Computed values

Formula & Symmetry & Method & Result \\
\hline
HfTaNb$_2$C$_4$ & P2/m & r2SCAN & principal EFG component V$_{zz}$ at the Hf site -2.32 ×10²¹ V/m²; electric field gradient asymmetry η at the hafnium nucleus 0.43; abs(C$_Q$) for Hf 189 MHz; highest Hf NQR frequency 39.7 MHz; principal EFG component V$_{zz}$ at the Ta site -5.00 ×10²¹ V/m²; electric field gradient asymmetry η at the tantalum nucleus 0.46 \\
NaNd$_2$RuO$_6$ & P2$_1$/c & r2SCAN & principal EFG component V$_{zz}$ at the Na site 0.57 ×10²¹ V/m²; electric field gradient asymmetry η at the sodium nucleus 0.77; abs(C$_Q$) for Na 1.44 MHz; highest Na NQR frequency 0.787 MHz; principal EFG component V$_{zz}$ at the Ru site 2.03 ×10²¹ V/m²; electric field gradient asymmetry η at the ruthenium nucleus 0.23 \\
ZrPd$_4$As$_2$ & P4$_2$/mnm & r2SCAN & principal EFG component V$_{zz}$ at the Zr site -10.2 ×10²¹ V/m²; electric field gradient asymmetry η at the zirconium nucleus 0.37; abs(C$_Q$) for Zr 43.4 MHz; highest Zr NQR frequency 12.7 MHz; principal EFG component V$_{zz}$ at the As site -5.88 ×10²¹ V/m²; electric field gradient asymmetry η at the arsenic nucleus 0.14 \\
ScRh2Ge2 & I4/mmm & r2SCAN & principal EFG component V$_{zz}$ at the Sc site -1.16 ×10²¹ V/m²; electric field gradient asymmetry η at the scandium nucleus 0.00; abs(C$_Q$) for Sc 6.14 MHz; highest Sc NQR frequency 1.32 MHz; principal EFG component V$_{zz}$ at the Rh site 0.15 ×10²¹ V/m²; electric field gradient asymmetry η at the rhodium nucleus 0.00 \\
SrAgAu2Al2 & P-3m1 & r2SCAN & principal EFG component V$_{zz}$ at the Sr site -2.39 ×10²¹ V/m²; electric field gradient asymmetry η at the strontium nucleus 0.00; abs(C$_Q$) for Sr 17.6 MHz; highest Sr NQR frequency 2.94 MHz; principal EFG component V$_{zz}$ at the Ag site 3.18 ×10²¹ V/m²; electric field gradient asymmetry η at the silver nucleus 0.00 \\
Li$_2$PbUO$_6$ & R3 & r2SCAN & principal EFG component V$_{zz}$ at the Pb site -0.39 ×10²¹ V/m²; electric field gradient asymmetry η at the lead nucleus 0.00; principal EFG component V$_{zz}$ at the U site -11.6 ×10²¹ V/m²; electric field gradient asymmetry η at the uranium nucleus 0.00 \\
Cs$_3$KAu$_4$ & Pmmm & r2SCAN & principal EFG component V$_{zz}$ at the K site 0.61 ×10²¹ V/m²; electric field gradient asymmetry η at the potassium nucleus 0.59; abs(C$_Q$) for K 0.883 MHz; highest K NQR frequency 0.467 MHz \\
K$_4$SrNp$_3$O$_{12}$ & Im-3m & r2SCAN+U & principal EFG component V$_{zz}$ at the K site 1.27 ×10²¹ V/m²; electric field gradient asymmetry η at the potassium nucleus 0.00; abs(C$_Q$) for K 1.85 MHz; highest K NQR frequency 0.926 MHz; principal EFG component V$_{zz}$ at the Sr site 0.00 ×10²¹ V/m² \\
VCoNi$_2$ & I-4m2 & r2SCAN & principal EFG component V$_{zz}$ at the V site -0.21 ×10²¹ V/m²; electric field gradient asymmetry η at the vanadium nucleus 0.00; abs(C$_Q$) for V 0.259 MHz; highest V NQR frequency 0.055 MHz; principal EFG component V$_{zz}$ at the Co site 1.23 ×10²¹ V/m²; electric field gradient asymmetry η at the cobalt nucleus 0.00 \\
V12Zn3Ga & Pmmm & r2SCAN & principal EFG component V$_{zz}$ at the Ga site 1.47 ×10²¹ V/m²; electric field gradient asymmetry η at the gallium nucleus 0.47; abs(C$_Q$) for Ga 6.09 MHz; highest Ga NQR frequency 3.15 MHz \\
Tl$_2$NpO$_2$F$_4$ & C2/m & r2SCAN+U & principal EFG component V$_{zz}$ at the F site 4.63 ×10²¹ V/m²; electric field gradient asymmetry η at the fluorine nucleus 0.89 \\
HfCo$_6$P$_4$ & P-6m2 & r2SCAN & principal EFG component V$_{zz}$ at the Hf site -10.1 ×10²¹ V/m²; electric field gradient asymmetry η at the hafnium nucleus 0.00; abs(C$_Q$) for Hf 826 MHz; highest Hf NQR frequency 177 MHz \\
BaZrGe$_2$O$_7$ & C2 & r2SCAN & principal EFG component V$_{zz}$ at the Ba site -18.0 ×10²¹ V/m²; electric field gradient asymmetry η at the barium nucleus 0.94; abs(C$_Q$) for Ba 103 MHz; highest Ba NQR frequency 58.4 MHz; principal EFG component V$_{zz}$ at the Zr site -7.38 ×10²¹ V/m²; electric field gradient asymmetry η at the zirconium nucleus 0.12 \\
RbLuMgS3 & Cmcm & r2SCAN+rVV10 & principal EFG component V$_{zz}$ at the Rb site 2.65 ×10²¹ V/m²; electric field gradient asymmetry η at the rubidium nucleus 0.30; abs(C$_Q$) for Rb 8.54 MHz; highest Rb NQR frequency 4.34 MHz; principal EFG component V$_{zz}$ at the Lu site 11.7 ×10²¹ V/m²; electric field gradient asymmetry η at the lutetium nucleus 0.53 \\
Ba$_2$YMgTe$_5$ & Cmc2$_1$ & r2SCAN+rVV10 & principal EFG component V$_{zz}$ at the Y site 2.14 ×10²¹ V/m²; electric field gradient asymmetry η at the yttrium nucleus 0.90; principal EFG component V$_{zz}$ at the Mg site 1.34 ×10²¹ V/m²; electric field gradient asymmetry η at the magnesium nucleus 0.11; abs(C$_Q$) for Mg 6.44 MHz; highest Mg NQR frequency 1.93 MHz \\
CaY$_2$Al$_2$ & P4/mbm & r2SCAN & principal EFG component V$_{zz}$ at the Al site 1.99 ×10²¹ V/m²; electric field gradient asymmetry η at the aluminum nucleus 0.45; abs(C$_Q$) for Al 7.04 MHz; highest Al NQR frequency 2.04 MHz \\